Calculated properties

zinc blende GaAs, gallium-site palladium, charge 0, spin 3/2, about Td symmetry, nucleus: As with 4 Ga at 2.45 to 2.46 Å, 10.12 Å from the atom with the most spin, mean of 12 alike | HSE (remark: the ground state is unsure; the isotropic part lacks core polarization; in a test radical the isotropic part was over 25% off the all-electron value) | principal ⁷⁵As hyperfine value (smallest in size): 2.52 MHz | principal ⁷⁵As hyperfine value (middle in size): 2.54 MHz | principal ⁷⁵As hyperfine value (largest in size): 4.81 MHz